crystal, system, theory, result
reaction Ru(tmm)(CO)3* + O* → Ru(CH2C(CH)CH2)(CO)3* + OH* on Ru(10-11), tmm: trimethylenemethane, rev-vdW-DF2, "C-H separation at the saddle point for the dissociating bond 1.54 angstrom; H···O distance in the TS geometry (bond making) 1.31 angstrom; ν‡ (magnitude of the imaginary frequency, fixed slab) 1614 1/cm; transition-state net Bader charge of the adsorbate -2.03 e; ZPE difference between transition state and initial state -0.16 eV"
the reaction cyclo[C(CHCH3)CHCH(O)CHCHCH]* → cyclo[C(CHCH2)CHCH(O)CHCHCH]* + H* on Mo(111), -, rev-vdW-DF2, "C-H separation at the saddle point for the dissociating bond 1.52 angstrom; ν‡ (magnitude of the imaginary frequency, fixed slab) 864 1/cm; transition-state net Bader charge of the adsorbate -2.09 e; ZPE difference between transition state and initial state -0.20 eV"